{"formula": "reaction Ti(N(CH3)2)2Cl2* + SiH3* → Ti(N(CH3)2)2Cl* + SiH3Cl* on Si-terminated C54-TiSi2(111)", "xc": "RPBE//rev-vdW-DF2", "ΔE‡ from the separately adsorbed reactants [eV]": 1.25}
{"formula": "the reaction Mo(NH)F* + H* → Mo(NH)* + HF* on Mo/N-terminated β-Mo2N(001)", "xc": "rev-vdW-DF2", "remark": "this method missed its lab check; the barrier may be far too high, as the path may not begin at the reactant's lowest pose", "ΔE‡ from the separately adsorbed reactants [eV]": 2.77}
{"formula": "CHCHCHCH(C)O* + O* -> CHCCHCH(C)O* + OH* on Mo (111)", "xc": "RPBE//rev-vdW-DF2", "ΔE‡ from the separately adsorbed reactants [eV]": 1.67}
{"formula": "reaction Pt(MeCp)(CH3)3* + H* → Pt(MeCp)(CH3)2* + CH4* on Si-terminated PtSi(011) (axes b < a < c)", "xc": "optB88-vdW//rev-vdW-DF2", "remark": "the same calculation in rev-vdW-DF2 missed its lab check", "ΔE‡ from the separately adsorbed reactants [eV]": 1.01}
{"formula": "reaction Ru(C6H6)* + O* → Ru* + cyclo[CH(O)CHCHCHCHCH]* on Ru(10-11)", "xc": "optB88-vdW//rev-vdW-DF2", "remark": "the same calculation in rev-vdW-DF2 missed its lab check; the saddle is only one stage's, and another may be higher; DFT didn't follow the whole path", "ΔE‡ from the separately adsorbed reactants [eV]": 2.14}
{"formula": "Ir(CH2CHCH2)* + O* -> Ir(CH2CHCH)* + OH* on Ir (111)", "xc": "optB88-vdW//rev-vdW-DF2", "remark": "the same calculation in rev-vdW-DF2 missed its lab check", "ΔE‡ from the separately adsorbed reactants [eV]": 1.44}
{"formula": "*Al(CH3)3Br + *ScBr2 → *Al(CH3)2Br + *Sc(CH3)Br2 on the mixed Al/Sc-terminated Al3Sc(111) surface", "xc": "r2SCAN+rVV10//rev-vdW-DF2", "remark": "the same calculation in rev-vdW-DF2 missed its lab check; an adsorbate has partly split; the saddle is only one stage's, and another may be higher; DFT didn't follow the whole path", "ΔE‡ from the separately adsorbed reactants [eV]": 0.22}
{"formula": "the reaction MoO2Br2* + SiI3* → MoO2Br* + SiBrI3* on Si-terminated Mo3Si(110)", "xc": "rev-vdW-DF2", "remark": "this method missed its lab check; a much lower path may exist; only an estimate, as no saddle converged", "ΔE‡ from the separately adsorbed reactants [eV]": 1.25}
{"formula": "reaction Cu(Me-amd)* + O* → Cu(CH3NC(CH3)NCH2)* + OH* on Cu(111)", "case": "Me-amd: N,N'-dimethylacetamidinate", "xc": "RPBE//rev-vdW-DF2", "ΔE‡ from the separately adsorbed reactants [eV]": 0.76}
{"formula": "the reaction Ta((CH3)3CNH)(NH)* + H* → Ta(NH)* + (CH3)3CNH2* on N-terminated ε-TaN(10-11)", "xc": "optB88-vdW//rev-vdW-DF2", "remark": "the same calculation in rev-vdW-DF2 missed its lab check; the saddle is only one stage's, and another may be higher; DFT didn't follow the whole path", "ΔE‡ from the separately adsorbed reactants [eV]": 2.92}
{"formula": "the reaction CH2CHCH2* + O* → CH2CHCH* + OH* on Ni(111)", "xc": "RPBE//rev-vdW-DF2", "ΔE‡ from the separately adsorbed reactants [eV]": 1.26}
{"formula": "CH3C(C)CH2* + O* -> CH3C(C)CH* + OH* on W (110)", "xc": "optB88-vdW//rev-vdW-DF2", "remark": "the same calculation in rev-vdW-DF2 missed its lab check", "ΔE‡ from the separately adsorbed reactants [eV]": 1.28}
{"formula": "reaction of adsorbed cyclo[CH2CH2CHCHCH2CHCHCH] with adsorbed O to adsorbed cyclo[CH2CHCHCHCH2CHCHCH] and OH on Rh(111)", "xc": "RPBE//rev-vdW-DF2", "remark": "a lower path, on which other bonds change too, may exist", "ΔE‡ from the separately adsorbed reactants [eV]": 1.35}
{"formula": "reaction Ni(tmeda)Cl2* + H* → Ni(tmeda)Cl* + HCl* on Ni-terminated δ-Ni2Si(100) (axes b < a < c)", "case": "tmeda: tetramethylethylenediamine", "xc": "optB88-vdW//rev-vdW-DF2", "remark": "the same calculation in rev-vdW-DF2 missed its lab check; only an estimate, as no saddle converged", "ΔE‡ from the separately adsorbed reactants [eV]": 1.11}
{"formula": "the reaction AlF* + H* → Al* + HF* on Al-terminated Al3Ti(110)", "xc": "rev-vdW-DF2", "remark": "this method missed its lab check; a lower path, on which other bonds change too, may exist", "ΔE‡ from the separately adsorbed reactants [eV]": 2.09}
{"formula": "the reaction Al(CH3)2Cl* + RhCl(CO)2* → Al(CH3)2Cl2* + Rh(CO)2* on Al/Rh-terminated RhAl(110)", "xc": "rev-vdW-DF2", "remark": "this method missed its lab check; close to its periodic image, so may depend on the cell's size; only an estimate, as no saddle converged; further bonds break past the saddle", "ΔE‡ from the separately adsorbed reactants [eV]": 0.65}